First-principles data

Formula, Symmetry, Case, Functional, Result
Ti2NbVSi8, C222, +4.5% shear strain between [010] and [100], GGA-PBE, theoretical band-gap energy 0.00 eV
tetragonal zirconium(IV) selenide (ZrSe2), No. 141, -, r2SCAN+D3(BJ), polycrystalline transverse sound velocity 2.530 km s⁻¹; Debye temperature derived from elastic moduli 280.8 K